Calculated properties

With PBEsol on HSE06 geometries, we obtain for a pair made of the O self-interstitial and Zr substituting for In in c-indium oxide (charge 0, spin 1/2, on the In site with 6 O at a mean 2.19 Å, about C1 symmetry, nucleus: In with 6 O at 2.13 to 2.27 Å, 3.11 Å from the atom with the most spin) (remark: this charge is never the stable one) a ¹¹⁵In nuclear quadrupole coupling constant of 162 MHz and a N↑ − N↓ in the atom's Voronoi cell of -0.002 electrons.